DFT results

cubic Cs2LiCoC6N6 in No. 225; rSCAN; directional harmonic mean hole mass ⟨1/m_h*⟩⁻¹ 3.674 m_e
monoclinic Zn2SSe in No. 8, -0.5% [100] uniaxial strain; DFT (LDA); directional harmonic mean hole mass ⟨1/m_h*⟩⁻¹ 0.336 m_e
HfSn2S2Se4 in P3m1; r2SCAN+D3(BJ); directional harmonic mean hole mass ⟨1/m_h*⟩⁻¹ 0.592 m_e; G_H 21.73 GPa; aggregate Young's modulus Y (VRH) 53.81 GPa; single-crystal elastic constant C11 125.6 GPa; single-crystal elastic constant C12 30.25 GPa
ullmannite-type IrBiSe, -1.6% [111] uniaxial strain; GLLB-SC; directional harmonic mean hole mass ⟨1/m_h*⟩⁻¹ 0.298 m_e
BaCaV2O7 in C2; DFT (r2SCAN) (remark: doubtful); directional harmonic mean hole mass ⟨1/m_h*⟩⁻¹ 4.063 m_e
cubic Ca2Ta2O7 in No. 227, -0.5% [110] uniaxial strain; MVS; directional harmonic mean hole mass ⟨1/m_h*⟩⁻¹ 1.706 m_e
rhombohedral Ti2PtNiSi2 in No. 160; DFT (LDA); directional harmonic mean hole mass ⟨1/m_h*⟩⁻¹ 1.258 m_e
triclinic C10H6O2 in No. 2; rVV10 (remark: doubtful); directional harmonic mean hole mass ⟨1/m_h*⟩⁻¹ 1.590 m_e
CsRbLi2Br4 in Imm2, +3.6% shear strain between [100] and [010]; DFT (r2SCAN) (remark: doubtful); directional harmonic mean hole mass ⟨1/m_h*⟩⁻¹ 1.321 m_e
triclinic C10H6S2 in No. 2, external pressure of 0.5 GPa; PBEsol+D3(BJ) (remark: doubtful); directional harmonic mean hole mass ⟨1/m_h*⟩⁻¹ 3.400 m_e
SrGe2Te3 in Immm; DFT (LDA) (remark: doubtful); directional harmonic mean hole mass ⟨1/m_h*⟩⁻¹ 0.119 m_e
monoclinic Cs4HClBr2 in No. 10; vdW-DF-C09 (remark: doubtful); directional harmonic mean hole mass ⟨1/m_h*⟩⁻¹ 2.696 m_e
monoclinic Cd4Se3Te in No. 8; DFT (r2SCAN); directional harmonic mean hole mass ⟨1/m_h*⟩⁻¹ 0.260 m_e
orthorhombic AlAsO4 in No. 20, biaxial ε_∥ = -3%, (001) plane; HLE16; directional harmonic mean hole mass ⟨1/m_h*⟩⁻¹ 3.492 m_e
C6H10O6 in C2, at 6 GPa; r2SCAN+D3(BJ); directional harmonic mean hole mass ⟨1/m_h*⟩⁻¹ 1.868 m_e
tetragonal WO3 in No. 113, (110) in-plane biaxial strain of +1.5%, no out-of-plane cell relaxation; LAK (remark: doubtful); directional harmonic mean hole mass ⟨1/m_h*⟩⁻¹ 1.718 m_e
RbMnBiCl6 in P312; DFT-PBEsol (remark: doubtful); directional harmonic mean hole mass ⟨1/m_h*⟩⁻¹ 4.158 m_e
C2H2BClF3N in P-1, at 1.5 GPa; r2SCAN+D3(BJ)-ATM (remark: doubtful); directional harmonic mean hole mass ⟨1/m_h*⟩⁻¹ 4.278 m_e
chalcopyrite AgAlS2, shear strain of +4.5% between the [110] and [001] directions; DFT (r2SCAN); directional harmonic mean hole mass ⟨1/m_h*⟩⁻¹ 0.993 m_e; strain-induced change in total energy 3.304 meV atom⁻¹; shear stress σ_s 1.132 GPa
rhombohedral Y3AlO6 in No. 146, external pressure of 12 GPa; DFT-PBEsol (remark: doubtful); directional harmonic mean hole mass ⟨1/m_h*⟩⁻¹ 1.168 m_e
X2-Y2SiO5 in No. 15, biaxial ε_∥ = +2%, (001) plane; DFT (r2SCAN) (remark: doubtful); directional harmonic mean hole mass ⟨1/m_h*⟩⁻¹ 2.197 m_e
triclinic C18H10O4 in No. 2; HISS (remark: doubtful); directional harmonic mean hole mass ⟨1/m_h*⟩⁻¹ 0.835 m_e
orthorhombic PbMg2Se2Te in No. 71; DFT (r2SCAN); directional harmonic mean hole mass ⟨1/m_h*⟩⁻¹ 0.152 m_e
orthorhombic Ca3ZnO4 in No. 38; DFT-PBEsol (remark: doubtful); directional harmonic mean hole mass ⟨1/m_h*⟩⁻¹ 4.402 m_e